First-principles data

Calculations on Al(CH₃)₃* + ZrBr₄* → Al(CH₃)₃Br* + ZrBr₃* over Al-terminated ZrAl₃(110) in the D0_23 structure with harmonic transition-state theory on RPBE//rev-vdW-DF2 (remark: close to its periodic image, so may depend on the cell's size) yield a log10 of the forward rate constant in s⁻¹ (200 °C, per site at unit coverages) of -4.5, a log10 of the forward rate constant in s⁻¹ (300 °C, per site at unit coverages) of -1.4, a log10 of the forward rate constant in s⁻¹ (400 °C, per site at unit coverages) of 0.8 and a log10 of the backward rate constant in s⁻¹ (300 °C, per site at unit coverages) of 1.1.
Calculations on Al(C₂H₅)Cl₂* → Al(C₂H₅)Cl* + Cl*, Al/Cu-terminated η2-CuAl(001), axes b < c < a with harmonic transition-state theory on rev-vdW-DF2 (remark: this method missed its lab check on barriers) yield a log10 of the forward rate constant in s⁻¹ (200 °C) of 7.7, a log10 of the forward rate constant in s⁻¹ (300 °C) of 8.7, a log10 of the forward rate constant in s⁻¹ (400 °C) of 9.3, a log10 of the backward rate constant in s⁻¹ (300 °C, per site at unit coverages) of 9.8 and a log10 of the reaction probability per collision from the gas (300 °C) of 0.0.
With harmonic transition-state theory on optB88-vdW//rev-vdW-DF2, we obtain for CH₃OH* → CH₃O* + H* on Mo(110) precovered with 1.7 C₆H₆/nm² (surface cell area 1.75 nm²) (remark: the same calculation in rev-vdW-DF2 missed its lab check on clean surfaces' barriers) a log10 of the forward rate constant in s⁻¹ (200 °C) of 10.8, a log10 of the forward rate constant in s⁻¹ (300 °C) of 11.1, a log10 of the forward rate constant in s⁻¹ (400 °C) of 11.4 and a log10 of the backward rate constant in s⁻¹ (300 °C, per site at unit coverages) of -2.7.
With harmonic transition-state theory on RPBE//rev-vdW-DF2, we obtain for N₂H₄* dissociation to NH₂NH* + H* at the (111) surface of platinum a log10 of the forward rate constant in s⁻¹ (200 °C) of 2.3, a log10 of the forward rate constant in s⁻¹ (300 °C) of 3.9, a log10 of the forward rate constant in s⁻¹ (400 °C) of 5.1, a log10 of the backward rate constant in s⁻¹ (300 °C, per site at unit coverages) of 7.3 and a log10 of the reaction probability per collision from the gas (300 °C) of -6.4.
With harmonic transition-state theory on optB88-vdW//rev-vdW-DF2, we obtain for the reaction CH2C(N)NC* → CH2CN* + CN* on Al/Ru-terminated RuAl(110) (remark: the same calculation in rev-vdW-DF2 missed its lab check on barriers) a log10 of the forward rate constant in s⁻¹ (200 °C) of 5.6, a log10 of the forward rate constant in s⁻¹ (300 °C) of 7.2, a log10 of the forward rate constant in s⁻¹ (400 °C) of 8.3 and a log10 of the backward rate constant in s⁻¹ (300 °C, per site at unit coverages) of 5.9.
Calculations on the reaction Ru(Me-amd)2(CO)2* → Ru(CH3NC(CH3)NCH2)(Me-amd)(CO)2* + H* on Ru(10-15) precovered with 10.6 B per nm² (1.69 nm² cell, Me-amd: N,N'-dimethylacetamidinate) with harmonic transition-state theory on r2SCAN+rVV10//rev-vdW-DF2 (remark: the same calculation in rev-vdW-DF2 missed its lab check on clean surfaces' barriers; the surface itself rearranges; a bond is so stretched that an adsorbate may be little more than its pieces; the barrier may be far too high, as the path may not begin at the reactant's lowest pose; the search may have missed a lower arrangement of the layer; may be too fast, as any rise to the separated fragments isn't counted) yield a log10 of the forward rate constant in s⁻¹ (200 °C) of 5.7, a log10 of the forward rate constant in s⁻¹ (300 °C) of 6.8 and a log10 of the forward rate constant in s⁻¹ (400 °C) of 7.6.
With harmonic transition-state theory on rev-vdW-DF2, we obtain for the reaction Co(iPr-dad)2* → Co(iPr-dad)* + iPr-dad* on Co/Si-terminated CoSi(100) precovered with 2.6 CH3 per nm² (1.56 nm² cell, iPr-dad: 1,4-diisopropyl-1,4-diazabutadiene) (remark: this method missed its lab check on clean surfaces' barriers; the program warned about an electronic state; no saddle, and the path may rise further; may be too fast, as any rise to the separated fragments isn't counted) a log10 of the forward rate constant in s⁻¹ (200 °C) of -6.8, a log10 of the forward rate constant in s⁻¹ (300 °C) of -3.6 and a log10 of the forward rate constant in s⁻¹ (400 °C) of -1.3.
Calculations on the step in which adsorbed cyclo[C(CH₃)(SiI₂)CHCHCHCH] gives up I to the Si-terminated ZrSi₂(021) surface (axes c < a < b), leaving cyclo[C(CH₃)(SiI)CHCHCHCH]* with harmonic transition-state theory on r2SCAN+rVV10//rev-vdW-DF2 (remark: the same calculation in rev-vdW-DF2 missed its lab check on barriers; the saddle has no imaginary mode on a rigid slab; the barrier may be too low, as DFT didn't follow the whole path) yield a log10 of the forward rate constant in s⁻¹ (200 °C) of 9.2, a log10 of the forward rate constant in s⁻¹ (300 °C) of 9.8, a log10 of the forward rate constant in s⁻¹ (400 °C) of 10.2 and a log10 of the backward rate constant in s⁻¹ (300 °C, per site at unit coverages) of -0.9.
Calculations on the reaction Hf(NH2)(Cp)* → HfCp(NH)* + H* on Hf/N-terminated HfN(100) with harmonic transition-state theory on rev-vdW-DF2 (remark: this method missed its lab check on barriers; the barrier may be too low, as DFT didn't follow the whole path) yield a log10 of the forward rate constant in s⁻¹ (200 °C) of 6.6, a log10 of the forward rate constant in s⁻¹ (300 °C) of 7.7, a log10 of the forward rate constant in s⁻¹ (400 °C) of 8.5 and a log10 of the backward rate constant in s⁻¹ (300 °C, per site at unit coverages) of 4.3.
Calculations on the reaction Rh(C2H4)2(acac)* → Rh(CH3C(O)CHC(CH2)O)(C2H4)2* + H* on Rh(111) precovered with 1.3 acac per nm² (1.57 nm² cell, acac: acetylacetonate) with harmonic transition-state theory on optB88-vdW//rev-vdW-DF2 (remark: the same calculation in rev-vdW-DF2 missed its lab check on clean surfaces' barriers; may be too fast, as any rise to the separated fragments isn't counted) yield a log10 of the forward rate constant in s⁻¹ (200 °C) of 7.4, a log10 of the forward rate constant in s⁻¹ (300 °C) of 8.4 and a log10 of the forward rate constant in s⁻¹ (400 °C) of 9.1.
With harmonic transition-state theory on r2SCAN+rVV10//rev-vdW-DF2, we obtain for loss of the acetylacetonate ligand from Al(acac)I2* giving AlI₂* + acac* on Al-terminated Ni₂Al₃(101̄1) (acac: acetylacetonate) (remark: the same calculation in rev-vdW-DF2 missed its lab check on barriers; DFT didn't follow the whole path) a log10 of the forward rate constant in s⁻¹ (200 °C) of 4.3, a log10 of the forward rate constant in s⁻¹ (300 °C) of 5.9, a log10 of the forward rate constant in s⁻¹ (400 °C) of 7.0, a log10 of the backward rate constant in s⁻¹ (300 °C, per site at unit coverages) of 7.6 and a log10 of the reaction probability per collision from the gas (300 °C) of 0.0.
Calculations on the reaction Ti(CH3)2Cp2* → Ti(CH2)(CH3)Cp2* + H* on N/Ti-terminated TiN(100) with harmonic transition-state theory on rev-vdW-DF2 (remark: this method missed its lab check on barriers) yield a log10 of the forward rate constant in s⁻¹ (200 °C) of -0.2, a log10 of the forward rate constant in s⁻¹ (300 °C) of 1.8, a log10 of the forward rate constant in s⁻¹ (400 °C) of 3.2, a log10 of the backward rate constant in s⁻¹ (300 °C, per site at unit coverages) of 9.7 and a log10 of the reaction probability per collision from the gas (300 °C) of -8.2.
With harmonic transition-state theory on r2SCAN+rVV10//rev-vdW-DF2, we obtain for SiH₄* + Cl* ⟶ SiH₃* + HCl* over the Si-terminated tetragonal-phase MoSi₂(112) slab precovered with 8.1 Cl atoms per nm² (surface cell area 1.24 nm²) (remark: the same calculation in rev-vdW-DF2 missed its lab check on clean surfaces' barriers; the surface itself rearranges; the layer has a lower arrangement that the search missed; the barrier may be too high, as the path starts above the reactants' lowest state; the layer rearranges into a higher form than its reference, and a lower one may exist; may include a further rebuilding of the surface) a log10 of the forward rate constant in s⁻¹ (200 °C, per site at unit coverages) of -9.9, a log10 of the forward rate constant in s⁻¹ (300 °C, per site at unit coverages) of -6.1 and a log10 of the forward rate constant in s⁻¹ (400 °C, per site at unit coverages) of -3.5.
With harmonic transition-state theory on optB88-vdW//rev-vdW-DF2, we obtain for the reaction Ta(CH3)3Cl2* + Al* → Ta(CH3)3Cl* + AlCl* on Al-terminated Al3Ta(110) precovered with 17.2 Al per nm² (1.4 nm² cell) (remark: the same calculation in rev-vdW-DF2 missed its lab check on clean surfaces' barriers; a lower path, on which other bonds change too, may exist; may be too fast, as any rise to the separated fragments isn't counted) a log10 of the forward rate constant in s⁻¹ (200 °C, per site at unit coverages) of 5.0, a log10 of the forward rate constant in s⁻¹ (300 °C, per site at unit coverages) of 6.1 and a log10 of the forward rate constant in s⁻¹ (400 °C, per site at unit coverages) of 6.9.
With harmonic transition-state theory on optB88-vdW//rev-vdW-DF2, we obtain for the reaction SiF4* → SiF3* + F* on Ru/Si-terminated CsCl-type RuSi(110) precovered with 14.4 Si per nm² (0.97 nm² cell) (remark: the same calculation in rev-vdW-DF2 missed its lab check on clean surfaces' barriers) a log10 of the forward rate constant in s⁻¹ (200 °C) of 1.6, a log10 of the forward rate constant in s⁻¹ (300 °C) of 3.3, a log10 of the forward rate constant in s⁻¹ (400 °C) of 4.5 and a log10 of the reaction probability per collision from the gas (300 °C) of -9.1.
Calculations on the elementary step SiF₂I₂* → SiFI₂* + F* at the Co/Si-terminated (110) surface of CoSi₂ with harmonic transition-state theory on r2SCAN+rVV10//rev-vdW-DF2 (remark: the same calculation in rev-vdW-DF2 missed its lab check on barriers; the path may rise further; only an estimate, as no saddle converged) yield a log10 of the forward rate constant in s⁻¹ (200 °C) of 12.1, a log10 of the forward rate constant in s⁻¹ (300 °C) of 12.1, a log10 of the forward rate constant in s⁻¹ (400 °C) of 12.1, a log10 of the backward rate constant in s⁻¹ (300 °C, per site at unit coverages) of 4.0 and a log10 of the reaction probability per collision from the gas (300 °C) of 0.0.
With harmonic transition-state theory on optB88-vdW//rev-vdW-DF2, we obtain for *Ni(CH₂CHCH₂)₂ decomposition to *Ni(CH₂CHCH₂) + *CH₂CHCH₂ over the Ni/Si-terminated (010) facet of NiSi (lattice constants b < a < c) (remark: the same calculation in rev-vdW-DF2 missed its lab check on barriers) a log10 of the forward rate constant in s⁻¹ (200 °C) of 10.5, a log10 of the forward rate constant in s⁻¹ (300 °C) of 11.1, a log10 of the forward rate constant in s⁻¹ (400 °C) of 11.6, a log10 of the backward rate constant in s⁻¹ (300 °C, per site at unit coverages) of 2.3 and a log10 of the reaction probability per collision from the gas (300 °C) of 0.0.
Calculations on H₂O(ads) → OH(ads) + H(ads) on NiSi₂(111) (Si termination, Si precoverage 15.6 nm⁻²) (surface cell area 1.15 nm²) with harmonic transition-state theory on rev-vdW-DF2 (remark: this method missed its lab check on clean surfaces' barriers; the surface itself rearranges) yield a log10 of the forward rate constant in s⁻¹ (200 °C) of 8.5, a log10 of the forward rate constant in s⁻¹ (300 °C) of 8.8, a log10 of the forward rate constant in s⁻¹ (400 °C) of 9.0 and a log10 of the reaction probability per collision from the gas (300 °C) of -3.9.
With harmonic transition-state theory on optB88-vdW//rev-vdW-DF2, we obtain for SiH₄* → SiH₃* + H* on the Si-terminated NbSi₂(101̄2) surface with 7.8 CH₃O/nm² preadsorbed (surface cell area 1.53 nm²) (remark: the same calculation in rev-vdW-DF2 missed its lab check on clean surfaces' barriers; the surface itself rearranges; an adsorbed state may be short-lived; it may split as it lands; the layer rearranges into a higher form than its reference, and a lower one may exist; no saddle was found on the path) a log10 of the forward rate constant in s⁻¹ (200 °C) of 2.0, a log10 of the forward rate constant in s⁻¹ (300 °C) of 3.3 and a log10 of the forward rate constant in s⁻¹ (400 °C) of 4.3.
With harmonic transition-state theory on RPBE//rev-vdW-DF2, we obtain for the reaction SiH3N(CH3)2* → SiH2N(CH3)2* + H* on Si-terminated IrSi(011) (axes b < a < c) precovered with 7.6 Si per nm² (1.57 nm² cell) (remark: may be too fast, as any rise to the separated fragments isn't counted) a log10 of the forward rate constant in s⁻¹ (200 °C) of 10.0, a log10 of the forward rate constant in s⁻¹ (300 °C) of 10.3, a log10 of the forward rate constant in s⁻¹ (400 °C) of 10.6 and a log10 of the reaction probability per collision from the gas (300 °C) of -8.6.
With harmonic transition-state theory on r2SCAN+rVV10//rev-vdW-DF2, we obtain for the reaction Ni(CH2CHCH2)(Cp)* → Ni(CH2CHCH2)* + (Cp)* on Ni-terminated δ-Ni2Si(100) (axes b < a < c) precovered with 4.8 I per nm² (surface cell area 1.05 nm²) (remark: the same calculation in rev-vdW-DF2 missed its lab check on clean surfaces' barriers; the layer rearranges into a higher form than its reference, and a lower one may exist; may be too fast, as any rise to the separated fragments isn't counted) a log10 of the forward rate constant in s⁻¹ (200 °C) of 1.3, a log10 of the forward rate constant in s⁻¹ (300 °C) of 3.1, a log10 of the forward rate constant in s⁻¹ (400 °C) of 4.3 and a log10 of the reaction probability per collision from the gas (300 °C, if the layer doesn't block it) of -6.4.
Calculations on the reaction Ti(N(CH3)2)3(Cp)* → Ti(CH3NCH2)(N(CH3)2)2(Cp)* + H* on Si-terminated C54-TiSi2(111) precovered with 3.3 N(CH3)2 per nm² (surface cell area 1.82 nm²) with harmonic transition-state theory on RPBE//rev-vdW-DF2 (remark: the surface itself rearranges; may be too fast, as any rise to the separated fragments isn't counted; the reactant is unbound in this method, so this means little) yield a log10 of the forward rate constant in s⁻¹ (200 °C) of -4.6, a log10 of the forward rate constant in s⁻¹ (300 °C) of -1.6 and a log10 of the forward rate constant in s⁻¹ (400 °C) of 0.5.
Calculations on Ta(CH₃O)₂(NH₂)* → Ta(CH₃O)₂(NH)* + H* on the N-terminated ε-TaN(101̄1) surface with harmonic transition-state theory on RPBE//rev-vdW-DF2 (remark: the barrier may be too low, as DFT didn't follow the whole path) yield a log10 of the forward rate constant in s⁻¹ (200 °C) of 8.2, a log10 of the forward rate constant in s⁻¹ (300 °C) of 9.2, a log10 of the forward rate constant in s⁻¹ (400 °C) of 9.9 and a log10 of the backward rate constant in s⁻¹ (300 °C, per site at unit coverages) of -4.5.
Calculations on Ti(CH₃)Cl* → TiCl* + CH₃* on Si/Ti-terminated Ti₅Si₃(0001) with harmonic transition-state theory on rev-vdW-DF2 (remark: this method missed its lab check on barriers; the program warned about an electronic state) yield a log10 of the forward rate constant in s⁻¹ (200 °C) of 6.4, a log10 of the forward rate constant in s⁻¹ (300 °C) of 7.5, a log10 of the forward rate constant in s⁻¹ (400 °C) of 8.2 and a log10 of the backward rate constant in s⁻¹ (300 °C, per site at unit coverages) of 3.2.
With harmonic transition-state theory on RPBE//rev-vdW-DF2, we obtain for breakdown of CHCCCHCO already adsorbed on iridium (100) into CHCCCH* and CO* a log10 of the forward rate constant in s⁻¹ (200 °C) of 10.4, a log10 of the forward rate constant in s⁻¹ (300 °C) of 10.9, a log10 of the forward rate constant in s⁻¹ (400 °C) of 11.3 and a log10 of the backward rate constant in s⁻¹ (300 °C, per site at unit coverages) of -2.0.
Calculations on the reaction Si3H8* → SiH3SiH2* + SiH3* on Si-terminated Mo3Si(110) precovered with 3.7 PF3 per nm² (1.35 nm² cell) with harmonic transition-state theory on r2SCAN+rVV10//rev-vdW-DF2 (remark: the same calculation in rev-vdW-DF2 missed its lab check on clean surfaces' barriers; the layer rearranges into a higher form than its reference, and a lower one may exist) yield a log10 of the forward rate constant in s⁻¹ (200 °C) of 2.3, a log10 of the forward rate constant in s⁻¹ (300 °C) of 4.1, a log10 of the forward rate constant in s⁻¹ (400 °C) of 5.4, a log10 of the backward rate constant in s⁻¹ (300 °C, per site at unit coverages) of -2.2 and a log10 of the reaction probability per collision from the gas (300 °C, if the layer doesn't block it) of -2.2.
Calculations on the reaction Al(CH3)(Cp)* → Al(Cp)* + CH3* on Al/Co-terminated CoAl(110) with harmonic transition-state theory on rev-vdW-DF2 (remark: this method missed its lab check on barriers; an adsorbate's ring lies on the surface, and has nearly left its metal) yield a log10 of the forward rate constant in s⁻¹ (200 °C) of 1.1, a log10 of the forward rate constant in s⁻¹ (300 °C) of 2.9 and a log10 of the forward rate constant in s⁻¹ (400 °C) of 4.2.
With harmonic transition-state theory on RPBE//rev-vdW-DF2, we obtain for the reaction Cu(dmap)2* + H* → Cu(dmap)* + Hdmap* on Al-terminated θ-CuAl2(001) (Hdmap: 1-dimethylamino-2-propanol, dmap: 1-dimethylamino-2-propoxide) (remark: a bond is so stretched that an adsorbate may be little more than its pieces) a log10 of the forward rate constant in s⁻¹ (200 °C, per site at unit coverages) of -0.1, a log10 of the forward rate constant in s⁻¹ (300 °C, per site at unit coverages) of 2.2 and a log10 of the forward rate constant in s⁻¹ (400 °C, per site at unit coverages) of 3.8.
With harmonic transition-state theory on rev-vdW-DF2, we obtain for the reaction Hf(cyclo[CCHCHCHCH])CpCl2* → HfCpCl2* + cyclo[CCHCHCHCH]* on Si-terminated HfSi(210) (axes b < c < a) (remark: this method missed its lab check on barriers; an adsorbate's ring lies on the surface, and has nearly left its metal; no saddle was found on the path) a log10 of the forward rate constant in s⁻¹ (200 °C) of 7.1, a log10 of the forward rate constant in s⁻¹ (300 °C) of 8.3 and a log10 of the forward rate constant in s⁻¹ (400 °C) of 9.2.
With harmonic transition-state theory on optB88-vdW//rev-vdW-DF2, we obtain for the reaction Al(Me-amd)Cl* → Al(Me-amd)* + Cl* on Al-terminated NiAl(100) (Me-amd: N,N'-dimethylacetamidinate) (remark: the same calculation in rev-vdW-DF2 missed its lab check on barriers) a log10 of the forward rate constant in s⁻¹ (200 °C) of 3.4, a log10 of the forward rate constant in s⁻¹ (300 °C) of 5.0, a log10 of the forward rate constant in s⁻¹ (400 °C) of 6.1 and a log10 of the backward rate constant in s⁻¹ (300 °C, per site at unit coverages) of 5.8.
With harmonic transition-state theory on rev-vdW-DF2, we obtain for the reaction Al(EtCp)(CH3)2* → Al(EtCp)(CH3)* + CH3* on Al/Ir-terminated IrAl(110) (remark: this method missed its lab check on barriers; an adsorbate's ring lies on the surface, and has nearly left its metal) a log10 of the forward rate constant in s⁻¹ (200 °C) of 10.1, a log10 of the forward rate constant in s⁻¹ (300 °C) of 10.6, a log10 of the forward rate constant in s⁻¹ (400 °C) of 11.0 and a log10 of the backward rate constant in s⁻¹ (300 °C, per site at unit coverages) of 6.5.
Calculations on the reaction TiCpCl3* → TiCpCl2* + Cl* on Al-terminated Al3Ti(110) precovered with 5.0 C2H5 per nm² (surface cell area 1.4 nm²) with harmonic transition-state theory on rev-vdW-DF2 (remark: this method missed its lab check on clean surfaces' barriers; the program warned about an electronic state; the layer rearranges into a higher form than its reference, and a lower one may exist; may be too fast, as any rise to the separated fragments isn't counted) yield a log10 of the forward rate constant in s⁻¹ (200 °C) of 5.7, a log10 of the forward rate constant in s⁻¹ (300 °C) of 6.9, a log10 of the forward rate constant in s⁻¹ (400 °C) of 7.8 and a log10 of the reaction probability per collision from the gas (300 °C, if the layer doesn't block it) of -6.7.